* the aqueous cleavage of the Si-Si bond of Si(OH)-Si at a corner of a ten-atom cage cut from silicon and capped with H, as on a (111) face (a cluster model of silicon) by HF with H3O⁺, 3 further explicit waters, etchant at 1 mol/L, its parts already together, associative path: LC-ωPBE-D3(BJ)/SMD//B3LYP-D4 (remark: this method missed its lab check; a lower path may exist) largest free energy barrier at 25 °C measured from the reactants or any preceding minimum 131.6 kJ mol⁻¹, log10(k_Eyring/s⁻¹) per bond at 25 °C with 1 mol/L pre-associated etchant -10.3
* the aqueous cleavage of the Si-H bond of Si-H on the dimer of a nine-atom cage cut from Si(100) and capped with H (a cluster model of silicon) by water (helped by NH3), 3 further explicit waters, etchant at 1 mol/L, associative path: LC-ωPBE-D3(BJ)/SMD//B3LYP-D4 (remark: this method missed its lab check) largest free energy barrier at 25 °C measured from the reactants or any preceding minimum 108.5 kJ mol⁻¹, log10 of the reaction rate per bond in 1/s from the Eyring equation at 25 °C with 1 M etchant -6.2
* combined attack of HF and H3O⁺ on an AlF2(H2O)-NHAl(OH)2(H2O) cluster representing AlN with Al–N bond rupture in aqueous medium, 3 further explicit waters, etchant at 1 mol/L, its parts already together, a path on which the metal first binds the new group: ωB97M-V/C-PCM//B3LYP-D4 (remark: this method missed its lab check; the metal has fewer neighbors than in many solids, so may react far more easily than its film; the metal may hold too few waters; ωB97M-V's barriers on metals are below measured ones; forms with a further bridge, which can be much lower, were left out) largest free energy barrier at 25 °C measured from the reactants or any preceding minimum 39.8 kJ mol⁻¹, log10(k_Eyring/s⁻¹) per bond at 25 °C with 1 mol/L pre-associated etchant 5.8
* reaction in which OH⁻, accompanied by N(CH3)4⁺, splits the Si–N bond of the silicon nitride model fragment Si(NH2)F2-NHSiH3 in an aqueous medium, 3 further explicit waters, etchant at 1 mol/L, its parts already together, associative path: LC-ωPBE-D3(BJ)/SMD//B3LYP-D4 (remark: this method missed its lab check; ωB97M-V's Si-N barriers are far below those from measured etch rates) largest free energy barrier at 25 °C measured from the reactants or any preceding minimum 54.4 kJ mol⁻¹, log10(k_Eyring/s⁻¹) per bond at 25 °C with 1 mol/L pre-associated etchant 3.3
* aqueous cleavage of the Si-O bond of Si(OH)2-O in the ring Si(OH)2O(SiH2O) (a cluster model of strained SiO2) by OH⁻ with N(CH3)4⁺, 3 further explicit waters, etchant at 1 mol/L, its parts already together, associative path: r²SCAN-D4/SMD//B3LYP-D4 (remark: this method missed its lab check) largest free energy barrier at 25 °C measured from the reactants or any preceding minimum 30.0 kJ mol⁻¹, log10(k_Eyring/s⁻¹) per bond at 25 °C with 1 mol/L pre-associated etchant 7.5
* HF-mediated Si–O bond hydrolysis in Si(OSiH3)3–OH (SiO2 cluster model) in water, 3 further explicit waters, etchant at 1 mol/L, an alternative to the lowest path found, associative path: ωB97M-V/C-PCM//B3LYP-D4 (remark: this method missed its lab check) largest free energy barrier at 25 °C measured from the reactants or any preceding minimum 93.3 kJ mol⁻¹
* hydrolysis of the Si–O bond in the SiO2 cluster model SiF3-OSiH3 by H2O in aqueous solution, 6 further explicit waters, in pure water, associative path: LC-ωPBE-D3(BJ)/SMD//B3LYP-D4 (remark: this method missed its lab check; rough, as its top isn't a saddle) largest free energy barrier at 25 °C measured from the reactants or any preceding on- or off-pathway minimum 33.6 kJ mol⁻¹, per-bond log10 TST rate (rate in s⁻¹) in water alone at T = 25 °C 6.9
* the aqueous cleavage of the Si-Ge bond of Si(GeH3)(OH)2-GeH3 (a cluster model of SiGe) by F⁻, 1 further explicit water, etchant at 1 mol/L, associative path: ωB97M-V/SMD//B3LYP-D4 (remark: this method missed its lab check; with so few waters the barrier may be far off; ωB97M-V's barriers for Ge and SiGe are far above those from measured etch rates) largest free energy barrier at 25 °C measured from the reactants or any preceding minimum 19.1 kJ mol⁻¹, log10 of the reaction rate per bond in 1/s from the Eyring equation at 25 °C with 1 M etchant 9.4
* aqueous oxidation of the Si-Si bond of Si(OH)3-SiH2CH3 (a cluster model of carbon-doped silicon) by H2O2, 3 further explicit waters, etchant at 1 mol/L, multistep oxidation: ωB97M-V/C-PCM//B3LYP-D4 (remark: this method missed its lab check) largest free energy barrier at 25 °C measured from the reactants or any preceding minimum 101.9 kJ mol⁻¹, log10 of the reaction rate per bond in 1/s from the Eyring equation at 25 °C with 1 M etchant -5.1
* the aqueous cleavage of the Ge-N bond of GeF3-NH2 (a cluster model of the oxidised surface of a nitride of Ge) by H2O2 (keeping its O-O bond), 3 further explicit waters, etchant at 1 mol/L, an alternative to the lowest path found, associative path: LC-ωPBE-D3(BJ)/SMD//B3LYP-D4 (remark: this method missed its lab check; rough, as a constrained structure stands in for a saddle; a structure keeps a stray imaginary mode) largest free energy barrier at 25 °C measured from the reactants or any preceding minimum 86.8 kJ mol⁻¹
* the aqueous cleavage of the Si-O bond of Si(OSiH3)(OH)2-OSiH3 (a cluster model of SiO2) by acid hydrolysis with H3O⁺, 4 further explicit waters, etchant at 1 mol/L, associative path: ωB97M-V/C-PCM//B3LYP-D4 (remark: this method missed its lab check; probably too high, as the hydronium must stay beside the bond) largest free energy barrier at 25 °C measured from the reactants or any preceding minimum 80.5 kJ mol⁻¹, log10 of the reaction rate per bond in 1/s from the Eyring equation at 25 °C with 1 M etchant -1.3
* Al-N bond breaking by acid hydrolysis (H3O⁺, aqueous) in the AlCl2(H2O)-NHAl(OH)2(H2O) cluster model of AlN, 3 further explicit waters, etchant at 1 mol/L, hydrolysis: ωB97M-V/C-PCM//B3LYP-D4 (remark: this method missed its lab check; the metal has fewer neighbors than in many solids, so may react far more easily than its film; the metal may hold too few waters; ωB97M-V's barriers on metals are below measured ones; forms with a further bridge, which can be much lower, were left out) largest free energy barrier at 25 °C measured from the reactants or any preceding minimum 22.5 kJ mol⁻¹, log10 of the reaction rate per bond in 1/s from the Eyring equation at 25 °C with 1 M etchant 8.9